formula; space group; system; functional; result
SrLa4ON4; I4/m; -; HSE06+SOC; "intrinsic Seebeck coefficient at 600 K -422 μV K⁻¹; intrinsic Seebeck coefficient at 900 K -341 μV K⁻¹"
CeOs4B4; P42/n; 189Os Mössbauer spectrum; DFT (r2SCAN); "Os isomer shift relative to a ¹⁸⁹Ir source -0.19 mm/s; electric quadrupole interaction parameter eQV_zz for osmium 12.70 mm/s; Os-site Vzz 17.8 ×10²¹ V/m²; ηQ(Os) 0.70"
ferroselite (iron diselenide); -; conduction electrons; HSE06+SOC; "Seebeck coefficient (1e+18 cm⁻³ doping, 900 K) -701 μV K⁻¹; Seebeck coefficient (1e+19 cm⁻³ doping, 900 K) -504 μV K⁻¹; Seebeck coefficient (1e+20 cm⁻³ doping, 900 K) -315 μV K⁻¹; Seebeck coefficient (1e+21 cm⁻³ doping, 900 K) -178 μV K⁻¹"
Ag2NiCoF7; Imma; -; r2SCAN+U shifted to the HSE06 gap; "na(589 nm) 1.67; refractive index nb at 589 nm 1.84; refractive index along the c axis at 589 nm 2.59"